Computed values

crystal; system; method; remark; result
free-standing ZrO₂ slab (parent phase: polar orthorhombic Pca21, orientation: (110), cation layers: 8); P ∥ c, 4 H₂O(ads) per face, 37 Å² cell; r2SCAN+rVV10; not checked against measurements; "energy relative to the bulk monoclinic (P21/c) phase and free H2O at 0 K -159.6 meV per cation; energy of the crystal that it was cut from relative to the bulk monoclinic (P21/c) phase 34.8 meV per cation"
a free-standing (100) film of 6 cation layers cut from polar orthorhombic (Pca21) Hf0.5Zr0.5O2; polar axis c, Hf and Zr in alternate planes, with 3 H2O taken up on each face per 26 Å² cell; r2SCAN on r2SCAN+rVV10 geometries; not checked against measurements; "energy relative to the bulk monoclinic (P21/c) phase and free H2O at 0 K -79.8 meV per cation; energy of the crystal that it was cut from relative to the bulk monoclinic (P21/c) phase 54.6 meV per cation"
M-phase (P21/c) HfO₂ (1̄11) film with 5 layers of metal ions and vacuum on both sides; surface loading of 3 H₂O for every 44 Å² of each face; LDA on r2SCAN+rVV10 geometries; not checked against measurements; energy relative to the bulk monoclinic (P21/c) phase and free H2O at 0 K -109.4 meV per cation